{"compound": "HfSiO4", "space_group": "I41/amd", "system": "B on Si's site next to a vacancy of O, charge +2, spin 1/2, about Cs symmetry, nucleus: O with 1 Si at 1.63 Å and 2 Hf at 2.09 to 2.40 Å, 2.57 Å from the atom with the most spin, mean of 2 alike", "method": "HSE06", "¹⁷O A-tensor eigenvalue of smallest magnitude [MHz]": -0.88, "¹⁷O HFC principal value A_ii (second largest in magnitude) [MHz]": -1.11, "largest-magnitude principal value of the ¹⁷O hyperfine tensor [MHz]": -34.5, "core contribution to the ¹⁷O Fermi contact term [MHz]": 9.12}
{"compound": "amorphous In-Ga oxide (In:Ga = 2:1)", "system": "O atom (bonded to 3 In and 1 Ga; to 2 In and 1 Ga without the defect; 3.69 Å from the defect) at interstitial H (charge +1; as a hydroxyl; nearest metals In at 2.3 Å, Ga at 2.4 Å, Ga at 2.7 Å, In at 3.0 Å and In at 3.2 Å)", "method": "LAK on r²SCAN geometries", "remark": "such values missed their lab check; a learned potential made the glass", "¹⁷O C_Q [MHz]": 3.78}
{"compound": "amorphous-phase InGaZnO4", "system": "O atom (of a hydroxyl; neighbours In at 2.10 Å (which has 6 O), In at 2.14 Å (5 O); H at 0.995 Å; 1.0 Å from the defect) at interstitial H (charge +1; as a hydroxyl; nearest metals Zn at 2.6 Å, In at 2.6 Å, Ga at 2.6 Å, In at 2.7 Å and Zn at 2.8 Å)", "method": "r2SCAN", "remark": "such values missed their lab check; a learned potential made the glass; includes a lasting rearrangement of the glass", "¹⁷O C_Q [MHz]": 6.19, "EFG asymmetry parameter η": 0.43}
{"compound": "3C-gallium phosphide", "system": "N_P-V_P complex, charge 0, spin 1/2, about C1 symmetry, nucleus: Ga with 3 P at 2.38 to 2.48 Å, 3.94 Å from the atom with the most spin", "method": "HSE06", "remark": "this charge is never the stable one; the isotropic part lacks core polarization", "principal value of A(⁶⁹Ga) closest to zero [MHz]": 485, "intermediate-magnitude principal value of the ⁶⁹Ga hyperfine tensor [MHz]": 488, "⁶⁹Ga principal hyperfine coupling constant (largest in magnitude) [MHz]": 529}
{"compound": "Sb_2/F-TiN(111) (full F layer on the next N sites)", "system": "adsorbed without reacting with the surface", "method": "r²SCAN+rVV10", "remark": "this method missed its lab check; an idealized termination", "energy difference between heaped or upright and flat-lying structures (former minus latter) [eV]": 0.06}
{"compound": "amorphous Zr2Al2O7 with one added In atom", "system": "q = +3, cell-to-cell mean", "method": "r2SCAN", "remark": "not checked against measurements; a learned potential made the glass; a lower path may be missing", "barrier to diffuse 10 Å from its lowest-energy site [eV]": 4.01}
{"compound": "4H-SiC", "space_group": "P63mc", "system": "Ta on Si's site, 4H polytype, charge 0, spin 1/2, on the quasi-cubic site of Si, about C1 symmetry, nucleus: C with 3 Si at 1.87 to 1.88 Å and 1 Ta at 2.12 Å, 2.12 Å from the atom with the most spin", "method": "r²SCAN on HSE06 geometries", "remark": "not fully relaxed", "local spin population from Voronoi analysis [electrons]": 0.032}
{"compound": "periclase (magnesium oxide)", "system": "B_Mg-N_O complex, charge -2, C4v symmetry, local vibrational mode: the only one, mainly a stretch of B-N", "method": "RPBE at r²SCAN's lattice", "remark": "its lab check passed, but had no case like this", "vibrational frequency in the harmonic approximation [cm⁻¹]": 1340}
{"compound": "amorphous HfO2 with 6.7 OH groups/nm²", "system": "C atom (bonded to 3 H and C; one of 2 alike) of intact adsorbed SiH3(NEt2), coverage = 0.84/nm2", "method": "HSE06 ΔSCF on r²SCAN+rVV10 geometries", "remark": "not checked against measurements; one small patch, and a learned potential made the glass", "core-level C 1s binding-energy shift (relative to C bonded to 3 H and C in gaseous SiH3(NEt2)) [eV]": -1.02}
{"compound": "InSb (space group F-43m) doped with 4.5×10²⁰ cm⁻³ Al occupying 3.12% of the In sublattice", "system": "without spin-orbit coupling, r2SCAN+rVV10 cell size and shape kept as before doping, periodically spaced neutral dopants", "method": "r2SCAN", "remark": "not checked against measurements", "conduction band velocity normalized to the undoped band's at the level one electron per dopant would reach (corrected for the dopant array's band folding)": 0.99, "spectral weight of the unfolded conduction band at the hypothetical E_F for n = N_dopant [%]": 99, "aluminum admixture in the conduction band at the level reached if each dopant gave one electron [%]": 0.9, "projected weight of the undoped conduction band on the atom to be replaced, at the level one electron per dopant would reach [%]": 1.7}
{"compound": "beta-gallium oxide", "space_group": "No. 12", "system": "Zr_Ga-H_i complex, Ga site with CN = 6, q = 0, Cs defect geometry", "method": "r2SCAN", "average distance between the defect H and its 2 neighbouring Ga atoms in a supercell of 80 lattice sites sampled at a single k-point [Å]": 1.827, "net spin magnetic moment [μ_B]": 0}
{"compound": "InSb (space group F-43m) doped with 4.5×10²⁰ cm⁻³ Ca occupying 3.12% of the In sublattice", "system": "without spin-orbit coupling, r2SCAN+rVV10 cell size and shape kept as before doping, periodically spaced neutral dopants", "method": "r2SCAN", "remark": "not checked against measurements", "free-hole-to-acceptor ratio p/N_A": 1}
{"compound": "vapor-phase abstraction reaction of Sn(CH3)4 with chlorine atoms producing Sn(CH2)(CH3)3 and HCl", "method": "ωB97M-V//ωB97X-D3(BJ)", "heat of reaction ΔH at 298 K [kJ/mol]": -1.5, "ΔG of reaction at 100 °C and 1 bar [kJ/mol]": -22.3, "ΔG of reaction at 200 °C and 1 bar [kJ/mol]": -27.9, "ΔG of reaction at 300 °C and 1 bar [kJ/mol]": -33.6, "ΔG of reaction at 400 °C and 1 bar [kJ/mol]": -39.2}
{"compound": "monoclinic ZrO2", "space_group": "P21/c", "system": "Ca on Zr's site next to N on O's site, charge +2, spin 1/2, on the O site with 3 Zr at a mean 2.09 Å, about C1 symmetry", "method": "DD-PBE0 on HSE06 geometries", "total spin population on the Ca atoms [electrons]": 0.00, "total spin population on the N atoms [electrons]": 0.64, "total spin population on the O atoms [electrons]": 0.34, "total spin population on the Zr atoms [electrons]": 0.02}
{"compound": "amorphous Ga-Zn oxide (Ga:Zn = 1:1)", "system": "O atom (bonded to 2 Ga and 1 Zn; 2.78 Å from the defect) at an O vacancy holding one H (charge +1; as H on metal; the missing O was bonded to 2 Ga and 1 Zn; nearest metals Ga at 1.8 Å, Ga at 1.9 Å, Zn at 2.6 Å, Zn at 2.9 Å and Ga at 3.3 Å)", "method": "r2SCAN", "remark": "such values missed their lab check; a learned potential made the glass", "¹⁷O C_Q [MHz]": 3.99, "EFG asymmetry parameter η": 0.56}
{"compound": "bare AlN(10-10)", "system": "Ti atom (in Cl3Ti; bonded to 3 Cl, and to 2 N of the surface) of the adsorbed product of the step TiCl4 → TiCl3* + Cl*, coverage 1.08 per nm²", "method": "PBEsol ΔSCF on r²SCAN+rVV10 geometries", "remark": "not checked against measurements; the product may have lower forms; less sure, as electrons probably drifted into a level that the hole pulls down; less sure for a transition metal in a compound", "Ti 2p3/2 BE shift from Ti with 4 bonded Cl neighbors in TiCl4 vapor [eV]": -3.18}
{"compound": "beta-Si3N4", "space_group": "P63/m", "system": "Si on N's site next to Si on N's site, charge -1, spin 1/2, on the N site with 3 Si at a mean 1.73 Å and the N site with 3 Si at a mean 1.73 Å, about C1 symmetry, nucleus: Si with 4 Si at 2.17 to 2.25 Å, part of the defect, 3.31 Å from the atom with the most spin", "method": "HSE06", "remark": "this charge is never the stable one; the isotropic part lacks core polarization", "smallest-magnitude principal value of the ²⁹Si hyperfine tensor [MHz]": 2.85, "²⁹Si hyperfine parameter A_2 (principal values ordered by magnitude) [MHz]": 3.61, "largest-magnitude principal value of the ²⁹Si hyperfine tensor [MHz]": 4.15}
{"compound": "Ru at the Σ3 (111)[1-10] symmetric tilt grain boundary in bcc W", "system": "1.44 solute atoms per nm²", "method": "r2SCAN", "remark": "this method missed its lab check", "solute segregation energy from its most stable site in bulk W to the most favourable segregation site (negative for exothermic segregation) [eV]": -1.54}
{"compound": "amorphous SiO2 with 4.1 OH per nm²", "system": "Mo atom (in Cl3Mo; bonded to 3 Cl, and to 2 O of the surface) of the adsorbed product of the step O-H* + O-MoCl4* → (O)2MoCl3* + HCl (earlier: MoCl5 binds at O-H and loses Cl as HCl), coverage 0.69 per nm²", "method": "r²SCAN on r²SCAN+rVV10 geometries", "remark": "one small patch, and a learned potential made the glass; the surface is metastable, as it has a lower form; the product may have lower forms", "ground-state partial charge on Mo from Bader analysis [e]": 2.32, "local spin magnetic moment on Mo in the ground state [μ_B]": 0.82}
{"compound": "ZrSi2", "space_group": "Cmcm", "system": "Sb on Zr's site", "method": "PBEsol on r²SCAN geometries", "remark": "not checked against measurements", "defect formation energy of dissolved Sb, chemical potentials fixed by bulk Sb and bulk Zr [eV]": 5.19}
{"compound": "the gas-phase reaction Sn(C5Me5)2 → Sn(C5Me5) + C5Me5", "method": "a collision-limit estimate on ωB97M-V//PBE0-D3(BJ)", "remark": "not checked against measurements", "log10(k∞,max/s⁻¹) at 200 °C": -6.0, "log10(k∞,max/s⁻¹) at 300 °C": -1.5, "log10(k∞,max/s⁻¹) at 400 °C": 1.7}
{"compound": "a free-standing (0001) film of 6 cation layers cut from hexagonal (P-3m1) La2O3", "system": "indexed on a 3.9 × 3.9 × 6.1 Å cell, 2×2 cell, bare, doped with 1 Y for La per 53 Å² cell, dopants in the middle layers", "method": "r²SCAN on r²SCAN+rVV10 geometries", "remark": "not checked against measurements", "solution energy (taking up bixbyite Y2O3 and giving off hexagonal La2O3) [eV per Y]": 0.380, "doping-induced change in vacuum-level offset (absolute value) [eV]": 0.12}
{"compound": "amorphous 1:4:1 indium-gallium-zinc oxide", "system": "In atom (bonded to 5 O; 3.83 Å from the defect) at interstitial H (charge -1; as a hydroxyl; nearest metals Ga at 2.4 Å, Ga at 2.5 Å, In at 2.5 Å, Ga at 3.3 Å and Ga at 3.5 Å)", "method": "HSE06 on r²SCAN geometries", "remark": "such values missed their lab check, which had only other elements; a learned potential made the glass; the structure isn't a minimum in HSE06; metals trap two of the electrons, and in HSE06 such forms are almost never as stable as charge +1; includes a lasting rearrangement of the glass", "¹¹⁵In C_Q [MHz]": 186}
{"compound": "AlH(CH3)* on Al-terminated RuAl(100) precovered with 14.9 Al*/nm²", "system": "cell cross-section 1.07 nm^2", "method": "rev-vdW-DF2", "remark": "the layer is metastable", "shortest adsorbate-surface Al-Al bond length [Å]": 2.54, "d_min(H–Al), adsorbate H to surface Al [Å]": 1.72, "Al-C bond length of the adsorbed species [Å]": 1.97, "C-H bond length of the adsorbed species [Å]": 1.10, "Al-H bond length of the adsorbed species [Å]": 1.78}
{"compound": "a shorted capacitor of tetragonal (P4mm) PbZr0.5Ti0.5O3 (001) between Cr(001) electrodes", "system": "16 cation planes thick, ending in (Zr,Ti)O2 below and PbO above, ordered alloy, bcc Cr strained to fit the film, abrupt single-domain model", "method": "PBEsol on r²SCAN+rVV10 geometries", "remark": "not checked against measurements; sensitive to spin; a band edge may be pinned at the Fermi level; carriers spilled into the film in r2SCAN+rVV10, so barriers and fields reflect a pinned band edge, not the interface; electrons in the film probably pin an interface's barrier; such voltages were far off in lab checks, mostly with the wrong sign", "built-in potential at zero displacement field (top minus bottom electron barrier) [V]": 0.08}
{"compound": "HfZrO4", "space_group": "Pc", "system": "Ti on Hf's site next to Y on Hf's site, polar orthorhombic phase, Hf and Zr in alternate (001) planes, charge 0, spin 1/2, about C1 symmetry, nucleus: Zr with 7 O at 2.03 to 2.29 Å, 2.27 Å from the atom with the most spin", "method": "HSE06", "remark": "hardly checked against measurements for such a metal; a lower, rearranged state exists; the isotropic part lacks core polarization", "⁹¹Zr dipolar hyperfine term T (A∥ = a_iso + 2T) [MHz]": -0.51}
{"compound": "amorphous 3:1:1 indium-gallium-zinc oxide", "system": "In atom (neighbours O at 2.11, 2.14, 2.16, 2.21, 2.28 and 2.44 Å; nearest metal Ga at 3.15 Å; 3.12 Å from the defect) at interstitial H (charge +1; as a hydroxyl; nearest metals Zn at 2.2 Å, In at 2.4 Å, In at 2.6 Å, Ga at 2.6 Å and In at 2.9 Å)", "method": "r2SCAN", "remark": "not checked against measurements; a learned potential made the glass; without the cell's charged background, about 0.2 eV higher per unit of positive charge; with the core hole its sign may differ", "initial-state In 1s core-level binding energy shift relative to the In average in the defect-free film [eV]": 0.24, "change in the atom's initial-state In 1s binding energy on introducing the defect [eV]": 0.46}
{"compound": "titanium trialuminide", "space_group": "No. 139", "system": "diffusion of interstitial S", "method": "PBEsol on rescaled r²SCAN geometries", "remark": "not checked against measurements", "migration barrier for 3D diffusion without ZPE correction [eV]": 1.18, "activation energy for three-dimensional migration including r2SCAN zero-point energy [eV]": 1.15}
{"compound": "hydroxylated Al2O3(0001) of the α phase, with 15.3 bridging OH groups per nm²", "system": "reaction O-H* + LaCp3 → O-La(C5H5)2* + CpH (first ligand exchange), slab area 1.37 nm² per cell", "method": "RPBE//r²SCAN+rVV10", "remark": "not checked against measurements; a ligand has slipped in that state", "adsorption energy E_ads of the reactant (negative = exothermic) [eV]": 1.00}
{"compound": "bare Cu(111)", "system": "B atom (in B2H5; bonded to 3 H and B, and to 3 Cu of the surface) of the adsorbed product of the step B2H6 → H* + B2H5* (B2H6 dissociates at its B-H bond), coverage 1.14 per nm²", "method": "PBEsol ΔSCF on r²SCAN+rVV10 geometries", "remark": "not checked against measurements; the product may have lower forms", "work-function-corrected B 1s BE shift (adsorbate-free surface Φ added) relative to B bonded to 4 H and B in gas-phase B2H6 [eV]": -2.24}
{"compound": "formation of MoO2(GeH2Cl)Cl from MoO2Cl2 and GeH2 via gas-phase insertion", "method": "ωB97X-D3(BJ)", "Hirshfeld charge on Mo in the product [e]": 0.78, "Hirshfeld charge on Ge in the product [e]": 0.21}
{"compound": "amorphous In-Ga-Zn oxide (In:Ga:Zn = 4:1:1)", "system": "Zn atom (bonded to 4 O; 3.51 Å from the defect) at an O vacancy holding one H (charge -1; as H on metal; the missing O was bonded to 2 In, 1 Ga and 1 Zn; nearest metals Zn at 2.0 Å, In at 2.2 Å, In at 2.3 Å, Ga at 2.5 Å and Ga at 3.3 Å)", "method": "r2SCAN", "remark": "such values missed their lab check; a learned potential made the glass; it may ionize in a larger cell; metals trap two of the electrons, and in HSE06 such forms are almost never as stable as charge +1", "⁶⁷Zn NQCC (C_Q) [MHz]": 14.3, "EFG asymmetry parameter η": 0.86}